When the HfCoGe(100) surface (Pnma) (12.8 Å slab) is calculated with HSE06 hybrid DFT (remark: doubtful: it includes the strain energy of another functional's geometry), the surface energy is 2.26 J/m2.
When HRhS2 (Pmn21) is calculated with TM (remark: doubtful: it includes the strain energy of another functional's geometry), the energy of formation is -0.38 eV/atom.
We ran HSE06 hybrid DFT on Ba2SrCaSeS3 (Pm) and found that its hole mass (harmonic mean over directions) is 0.535 m_e and its energy of mixing from Ba2SrCaSe4 and Ba2SrCaS4 in the P2/m structure is 3.784 meV/atom.
When Ta4Mo5 (I4/mmm) is calculated with PET-MAD-S 1.6 (machine-learned potential), the bulk modulus is 171 GPa.
We ran DFT (PBEsol) on Sr2MgZn (Fm-3m) and found that its energy of formation is -0.06 eV/atom.
We ran r²SCAN+SOC on Ti8Ta2C5 (P-1) and found that its density of states within about 0.4 eV of the Fermi level is 0.629 states/eV per atom.
We ran r2SCAN meta-GGA on an Au-on-Pt substitution (Au(Pt)) in Zr2PtNi2 (P4/mbm) (1-in-6 replacement) and found that its lattice constant a is 6.938 Å, its lattice constant c is 3.286 Å, its mean distance from the doped site to its 14 nearest neighbours is 3.015 Å and its change in volume per atom is 0.587 %.
When AlPtNi12Cu2 (I4/mmm) is calculated with MACE-MPA-0 (machine-learned potential), the energy of formation is -0.10 eV/atom.
When Ti6Al2O (Fm-3m) is calculated with HSE06 hybrid DFT, the theoretical widest gap near the Fermi level is 0.247 eV and the theoretical gap between filled and empty levels is 0.247 eV.
We ran r²SCAN+D4 on a nanosheet of ordered Sb2S0.5Te2.5 (Cm) (2-layer slab) and found that its theoretical smallest direct gap is 0.482 eV.
When the Ag7Zn2Ga2(010) surface (Imm2) (17.6 Å slab) is calculated with BLYP, the density of states within about 0.2 eV of the Fermi level is 0.287 states/eV per atom.
We ran r²SCAN+SOC on YRu2BP (Cmcm) and found that its volume is 15.0 Å³/atom.
We ran r2SCAN meta-GGA on Ru3Co (P-6m2) and found that its density of states within about 0.4 eV of the Fermi level is 0.856 states/eV per atom, its spin polarisation near the Fermi level is -12.92 % and its largest spin moment on one atom is 1.793 μB.
When a neutral Be-on-Ge antisite in BeGePAs (Cc) (40-atom cell) is calculated with TASK, the theoretical widest gap near the Fermi level is 1.169 eV and the theoretical gap between filled and empty levels is 0.000 eV.
When a neutral Si monovacancy (V(Si)) (site 2 of 5) in GeSi5 (P-6m2) (48-atom host supercell, Ge-rich regime) is calculated with r²SCAN+rVV10, the defect formation energy is 2.83 eV.
We ran DFT (PBEsol) on a neutral Ta monovacancy (V(Ta)) (next to 4 Nb and 4 Ta) in ordered Ta0.75Nb0.25 (P4/mmm) (32-atom supercell) (remark: doubtful) and found that its density of states within about 0.4 eV of the Fermi level is 1.206 states/eV per atom.